| Crystal | Case | Theory | Remark | Result |
|---|---|---|---|---|
| α-cristobalite SiO2(101) with a single-silanol density of 4.9 nm⁻² | band of the symmetric C-H stretch of CH3 bonded to N (mixed with the C-H stretch of CH3 bonded to N; 6 modes per cell) at the reacting site after the step Hf-O-H* + Hf(NMe2)4 → Hf-O-Hf(NMe2)3* + HNMe2 (earlier: HfCl4 binds at O-H and loses Cl as HCl, then H2O replaces the grafted group's Cl with OH, releasing HCl (three times)), cell area 1.6 nm² | r²SCAN+rVV10 | such values missed their lab check in r2SCAN+rVV10; the product may have lower forms | intensity-weighted centroid of the harmonic frequencies 2936 cm^-1; anharmonic frequency (Morse estimate) 2806 cm^-1; harmonic wavenumber after deuteration (H → D) 2110 cm^-1 |
| hydroxylated (001) face of monoclinic-phase HfO2 with bridge-bonded OH at an areal density of 7.6 nm⁻² | band of the O-H stretch of weakly hydrogen-bonded OH bonded to two Hf (one mode per cell) at the reacting site after the step O-H* + MoO2Cl2 → O-MoO2Cl* + HCl, cell area 1.1 nm² | r²SCAN+rVV10 | such values missed their lab check in r2SCAN+rVV10; the product may have lower forms | ω_harm 3733 cm^-1; harmonic wavenumber after deuteration (H → D) 2718 cm^-1 |
| otherwise H-saturated Si(110) surface | band of the bend of SiH bonded to three Si (4 modes per cell) beside the reacting site before the step PH3(g) → PH2* + H* (at two bonded surface atoms (bare Ge and bare Ge)), cell area 1.3 nm² | r²SCAN+rVV10 | - | intensity-weighted centroid of the harmonic frequencies 626 cm^-1; harmonic wavenumber after deuteration (H → D) 468 cm^-1 |
| a-InGaZnO4 surface at a coverage of 6.9 OH/nm² | loss peak (mostly the bend of OH bonded to Hf and In) in the infrared difference spectrum (after less before, reacting groups only, field normal to the surface, 20 cm-1 line width) of the step O-H* + O-HfCl3* → (O)2HfCl2* + HCl (earlier: HfCl4 binds at O-H and loses Cl as HCl), cell area 1.2 nm² | r²SCAN+rVV10 | such values missed their lab check in r2SCAN+rVV10; one small patch, and a learned potential made the glass; the product may have lower forms | ω_harm 1147 cm^-1 |
| β-Si3N4(0001) with 6.0 NH2/nm² and 6.0 NH/nm² | band of the symmetric N-H stretch of weakly hydrogen-bonded NH2 bonded to Hf and Si (one mode per cell) at the reacting site before the step N-H* + N-HfCl3* → (N)2HfCl2* + HCl (earlier: HfCl4 binds at N-H and loses Cl as HCl), cell area 1.5 nm² | GGA-PBEsol | such values missed their lab check in r2SCAN+rVV10 | ω_harm 3331 cm^-1 |